{"formula": "2L MoSi2N4 (parallel, AbBcBbA BcCaCcB)", "case": "biaxially strained by +4%, stacking written from the bottom layer up, anion sites capitalized", "xc": "HSE06 on r²SCAN+rVV10 geometries", "remark": "not checked against measurements", "average electrostatic potential at the top-layer atoms relative to the bottom-layer atoms [mV]": 190.6}
{"formula": "parallel bilayer of boron phosphide in Ab Bc stacking", "case": "registry given bottom first, anions in caps", "xc": "HSE06 on r²SCAN+rVV10 geometries", "remark": "not checked against measurements", "average electrostatic potential at the top-layer atoms relative to the bottom-layer atoms [mV]": 148.6}